DFT results

crystal; symmetry; system; functional; remark; result
orthorhombic tantala (Ta2O5); Pmmn, orthorhombic; +3% equibiaxial strain in (100), other strain components zero; PET-OMat-S+D3(BJ) (machine-learned potential); doubtful; "E_strain 32.56 meV per atom; ⟨σ∥⟩ (tension positive) 10.93 GPa"
antimony sulfide (Sb2S3); -; two-dimensional crystal, in-plane strain: +1%, biaxial; DFT-PBEsol; -; "E_strain 1.593 meV per atom; average in-plane stress σ2D (+ tensile, − compressive) 0.998 N/m"
CsRbO; F-43m; -1% biaxial strain in the (001) plane; DFT-r2SCAN; -; "E_strain 1.444 meV per atom; ⟨σ∥⟩ (tension positive) -0.733 GPa"
KLaTi2O6; P4/mmm; +3% biaxial strain in the (100) plane; PET-OMat-S (machine-learned potential); -; "E_strain 21.47 meV per atom; ⟨σ∥⟩ (tension positive) 8.819 GPa"
SnGe2Si3N8; C2; -2.4% biaxial strain in the (001) plane, other dimensions held; DFT-r2SCAN; -; "E_strain 22.94 meV per atom; ⟨σ∥⟩ (tension positive) -13.96 GPa"
monoclinic InGaAl2N4; Pm, monoclinic; uniaxially strained by +0.75% along [100]; PET-OMAD-S+D3(BJ) (machine-learned potential); -; "E_strain 0.594 meV per atom; stress along the uniaxial loading direction (positive for tension) 2.187 GPa"
RuIr4Co3; P2; +4.5% shear strain between [001] and [010]; DFT-PBE; doubtful; "E_strain 14.76 meV per atom; σ_shear 7.913 GPa"
hexagonal TiMo3N4; P-6m2, hexagonal; +1.6% [11-20] uniaxial strain, lateral dimensions fixed; MACE-MPA-0 (machine-learned potential); -; "E_strain 4.522 meV per atom; stress along the uniaxial loading direction (positive for tension) 8.973 GPa"
CdZn3O4; Cm; -1% biaxial strain in the (100) plane; DFT-PBEsol; -; "E_strain 1.485 meV per atom; ⟨σ∥⟩ (tension positive) -1.728 GPa"
TiNb2MoN4; P-3m1; -1.5% biaxial strain in the (0001) plane; PET-OMat-S (machine-learned potential); -; "E_strain 9.137 meV per atom; ⟨σ∥⟩ (tension positive) -9.517 GPa"
trigonal ordered Mg0.25Zn0.75O; P3m1, trigonal; biaxial ε∥ = -2%, (0001) plane; rigid-ion Morse (force field); -; "E_strain 5.525 meV per atom; ⟨σ∥⟩ (tension positive) -3.905 GPa"
trigonal AgCu2Au; P3m1, trigonal; biaxial ε∥ = -1.2%, (10-10) plane; DFT-PBEsol; doubtful; "E_strain 3.071 meV per atom; ⟨σ∥⟩ (tension positive) -2.269 GPa"
rhombohedral NaYAsBr; R3m, rhombohedral; biaxial ε∥ = +1%, (0001) plane; DFT-PBE; -; "E_strain 1.417 meV per atom; ⟨σ∥⟩ (tension positive) 0.797 GPa"
monoclinic InGaAlP3; Cm, monoclinic; uniaxially strained by +0.5% along [010]; PET-MAD-S 1.6 (machine-learned potential); -; "E_strain 0.170 meV per atom; stress along the uniaxial loading direction (positive for tension) 0.513 GPa"
trigonal ordered Ge0.75Si0.25; P3m1, trigonal; uniaxially strained by +2.4% along [11-20]; Tersoff (force field); -; "E_strain 5.625 meV per atom; stress along the uniaxial loading direction (positive for tension) 3.419 GPa"
rhombohedral Y2ScAlN4; R-3m, rhombohedral; biaxial ε∥ = +1%, (10-10) plane; DFT-PBE; -; "E_strain 2.547 meV per atom; ⟨σ∥⟩ (tension positive) 3.264 GPa"
triclinic Rb4SnO4; P-1, triclinic; uniaxially strained by +2% along [100]; DFT-PBE; -; "E_strain 0.471 meV per atom; stress along the uniaxial loading direction (positive for tension) 0.253 GPa"
rhombohedral CoNi2Cu2; R-3m, rhombohedral; -1.5% equibiaxial strain in (0001), other strain components zero; EAM (force field); -; "E_strain 6.177 meV per atom; ⟨σ∥⟩ (tension positive) -6.056 GPa"
tetragonal MoRe2O9; P4/mmm, tetragonal; biaxial ε∥ = +1%, (100) plane; MACE-MPA-0 (machine-learned potential); -; "E_strain 4.743 meV per atom; ⟨σ∥⟩ (tension positive) 5.330 GPa"
palmierite-type strontium orthovanadate; -; uniaxially strained by +2.4% along [0001]; DFT-r2SCAN; -; "E_strain 3.903 meV per atom; stress along the uniaxial loading direction (positive for tension) 3.659 GPa"
orthorhombic KBiHf2O6; Pmm2, orthorhombic; uniaxially strained by +3% along [010]; RPBE; -; "E_strain 6.872 meV per atom; stress along the uniaxial loading direction (positive for tension) 4.662 GPa"
InGa5P6; Cm; +3% biaxial strain in the (001) plane, other dimensions held; GFN1-xTB (tight binding); -; "E_strain 19.27 meV per atom; ⟨σ∥⟩ (tension positive) 4.195 GPa"
Zn2Cd4SeTe5; Pmm2; +2.4% biaxial strain in the (010) plane, other dimensions held; Stillinger-Weber (force field); -; "E_strain 12.00 meV per atom; ⟨σ∥⟩ (tension positive) 2.496 GPa"
trigonal Cu2InAlO4; P-3m1, trigonal; +2% equibiaxial strain in (10-10), other strain components zero; DFT-PBEsol; -; "E_strain 12.04 meV per atom; ⟨σ∥⟩ (tension positive) 7.840 GPa"